Calculated properties

At the r²SCAN level, AuCu3/GaN(0001) shows an interface energy of 1.57 J/m^2. At the r²SCAN level, a-SiO2/largely crystalline HfO2 with a layer of (Y,Ti)O_x, Y:Ti = 75:25 (remark: a learned potential made the glass) shows a V_t shift of -0.217 V, a thickness added by the inserted layer of 2.559 Å and an energy per cation relative to the crystalline oxide of -0.055 eV. At the r2SCAN+rVV10 with HSE06 band edges level, the PdCoO2(01-12)/SiC(110) [F-43m] interface (remark: this method failed a lab check: a barrier's change between two metals on one substrate) shows an electron barrier height of 0.66 eV and a hole barrier height of 1.57 eV. According to r²SCAN, Tb/In2AsP(001) has an interface energy of -3.70 J/m^2. At the HSE06 with spin–orbit coupling level, In0.8125Ga0.1875As0.6875Sb0.3125/In0.75Al0.25P0.75Sb0.25 on In0.6875Al0.3125As(001) shows a conduction band offset of In0.75Al0.25P0.75Sb0.25 with respect to In0.8125Ga0.1875As0.6875Sb0.3125 of 0.565 eV, a valence band offset of In0.8125Ga0.1875As0.6875Sb0.3125 with respect to In0.75Al0.25P0.75Sb0.25 of 0.513 eV, a computed band gap E_g of In0.8125Ga0.1875As0.6875Sb0.3125 of 0.108 eV and a computed band gap E_g of In0.75Al0.25P0.75Sb0.25 of 1.186 eV. According to r2SCAN+rVV10 with HSE06 band edges, P63/mmc MoS2(0001) on P-4m2 AlGaAs2(112) [zincblende (110)] has a valence band offset of MoS2 with respect to AlGaAs2 of -0.23 eV and a conduction band offset of MoS2 with respect to AlGaAs2 of -0.53 eV. At the r2SCAN+rVV10 with HSE06 band edges level, the SrPd5(0001)/NaLuS2(10-14) interface (remark: this method failed a lab check: a barrier's change between two metals on one substrate) shows an electron barrier height of 1.31 eV and a hole barrier height of 1.93 eV. At the r2SCAN+rVV10 level, Cu3Sn(001) with a HfGe2(021) overlayer shows an interfacial work of separation of 1.52 J/m^2, a shortest film–substrate distance of 2.44 Å and a contact potential difference Φ(HfGe2) − Φ(Cu3Sn) of 0.13 eV. According to dielectric-dependent PBE0, an a-Hf0.7Al0.3O1.35N0.34/GaN stack (remark: a learned potential made the glass) has a computed insulator band gap of 4.897 eV. According to r²SCAN, Al-for-Ge/Si substitution at the C49-phase TiSi2(010)/Si0.5Ge0.5(001) interface (sheet concentration of 0.81×10¹⁴ atoms/cm²) (remark: a nearly equal site gives another shift; an idealized interface; this method failed its lab check) has a ΔE_seg (Si0.5Ge0.5 bulk → interface) of -0.82 eV and an energy change on moving the dopant from bulk C49-TiSi2 to the interface of -0.26 eV. At the r2SCAN with HSE06 band edges level, ScPd3/diamond(001) (remark: this method failed its lab check) shows an electron barrier height of 4.36 eV and a hole barrier height of 0.94 eV. According to r2SCAN with HSE06 band edges, Sc2Sb/ZnO(0001) (remark: this method failed its lab check) has an electron barrier height of -0.83 eV and a hole barrier height of 3.33 eV. At the r2SCAN with HSE06 band edges level, the crystalline Hf3Al/a-Al2O3 interface (remark: a learned potential made the glass; doubtful) shows a hole barrier height of 4.788 eV. At the r2SCAN+rVV10 with HSE06 band edges level, the CuAl2(101)/monoclinic Ga2O3(100) interface (remark: this method failed a lab check: a barrier's change between two metals on one substrate) shows an electron barrier height of -0.11 eV and a hole barrier height of 4.28 eV. According to r2SCAN+rVV10 with HSE06 band edges, the Nb6C5(021)/FeP2(010) interface (remark: this method failed a lab check: a barrier's change between two metals on one substrate) has an electron barrier height of 0.32 eV and a hole barrier height of 1.29 eV. According to r2SCAN+rVV10, cubic ZrO2(111) with a ZrSi(111) overlayer (remark: this method failed a lab check: work of separation) has an interfacial work of separation of 1.18 J/m^2.